Computed values

At the PBE+D3(BJ) level, a 2D slab of ordered Sn0.5Ge0.5BiSbSe4 (remark: doubtful: it includes the strain energy of another functional's geometry) shows a formation energy from the elements of -0.27 eV/atom.

According to PBEsol, a (001) slab of fcc Co (15.6 Å film) has a DOS near E_F (about ±0.2 eV) of 1.131 states/eV per atom, a spin polarization near the Fermi level of -75.38 % and a max. atomic spin moment m_s of 1.889 Bohr magnetons.

According to LDA, the (001) surface of theta-Al2O3 in C2/m (10.9 Å film) has an IP of 6.92 eV.

At the PBEsol level, a (100) slab of TaWMo in Fmm2 (6.4 Å film) shows a mean NN distance of 2.587 Å, an extent of the slab's atomic coordinates along the surface normal of 4.794 Å and a separation of the closest pair of atoms of 2.540 Å.